Simulation summary

Ag4Zn3Al (P4/mmm, No. 123) by r2SCAN => field gradient Vzz (Al) -0.13 ×10²¹ V/m², field gradient's asymmetry (Al) 0.00, quadrupole coupling size (Al) 0.472 MHz, highest NQR line (Al) 0.141 MHz
BaRhPt2Ga4 (R-3m, No. 166) by r2SCAN => field gradient Vzz (Ba) -2.12 ×10²¹ V/m², field gradient's asymmetry (Ba) 0.00, quadrupole coupling size (Ba) 12.1 MHz, highest NQR line (Ba) 6.06 MHz
ZnMnZrS4 (Imma) by r2SCAN => field gradient Vzz (Zn) -2.73 ×10²¹ V/m², field gradient's asymmetry (Zn) 0.79, quadrupole coupling size (Zn) 8.05 MHz, highest NQR line (Zn) 2.20 MHz, field gradient Vzz (Mn) 2.33 ×10²¹ V/m², field gradient's asymmetry (Mn) 0.24
Cs2Np2ZrSe6 (C2/m, No. 12) by r2SCAN+rVV10 => field gradient Vzz (Cs) -11.3 ×10²¹ V/m², field gradient's asymmetry (Cs) 0.13, quadrupole coupling size (Cs) 0.935 MHz, highest NQR line (Cs) 0.200 MHz, field gradient Vzz (Zr) 0.57 ×10²¹ V/m², field gradient's asymmetry (Zr) 0.87